First-principles data

## Sc6SiGeS4 (Pmmm, no. 47), SL with (m, n) = (1, 1)
HSE12+SOC results
computed band gap: 0.00 eV

## Ti2Pd3Pt3 (R-3m), 1 + 1 superlattice
DFT-HSE06 results
computed band gap: 0.00 eV

## indium suboxide, free-standing 2D crystal, bilayer, one layer rotated by 180°, In over deeper-lying In
r2SCAN+D3(BJ) results
unit-cell parameter a: 3.175 Å
average nearest-neighbor distance ⟨d_NN⟩: 2.410 Å
thickness between the outermost atoms: 9.965 Å
vertical separation of the two layer centers: 6.826 Å

## ScZrN2 (P4/mmm, no. 123)
RPA@r2SCAN results
formation energy per atom: -2.00 eV per atom

## Ti2ON (P-62m, no. 189), SL with (m, n) = (1, 1)
rSCAN results
DOS near E_F (about ±0.4 eV): 0.539 states/eV per atom

## Sr2Mg2BiSb (P4/nmm, no. 129), SL with (m, n) = (2, 2)
PET-OMat-S (machine-learned potential) results
incompressibility: 36 GPa

## MoWCo8Pt2 (Pmn21, no. 31), SL with (m, n) = (2, 2)
PET-OMat-S (machine-learned potential) results
Hill-averaged shear modulus G_H: 89.67 GPa
Hill Young's modulus E_H: 228.8 GPa
VRH Poisson's ratio: 0.276
polycrystalline P-wave velocity: 4.716 km/s
speed of sound (shear waves, polycrystal): 2.623 km/s
Debye temperature (elastic): 378.6 K

## Cd4SeTe3 (R3m)
DFT-HSE06 results
computed band gap: 1.25 eV

## Ti2AlInN (P2/c, no. 13), SL with (m, n) = (2, 2)
DFT-PBEsol results
DOS near E_F (about ±0.4 eV): 0.518 states/eV per atom

## Zr2NbVC2N2 (Pmm2, no. 25), SL with (m, n) = (1, 1)
DFT-HSE06 results
DOS near E_F (about ±0.4 eV): 0.259 states/eV per atom

## Ga2Se2S (I41md, no. 109)
AM05 results
electron effective mass m*: 0.21 m0

## Nb5Cu (Cmmm)
WC results
DOS near E_F (about ±0.4 eV): 1.036 states/eV per atom